Simulation summary

Formula, Symmetry, Case, Method, E_form [eV]
Nb3WC4, Pm-3m, "neutral W_{Nb}, 32-atom cell, chemical potentials of the pure elements", SevenNet-l3i5 (machine-learned potential), 1.19